formula & space group & functional & calculated lowest direct bandgap [eV] \\
\hline
Cl6 Cs1 Mg1 Tl1 & P312 & DFT-HSE06 & 3.767 \\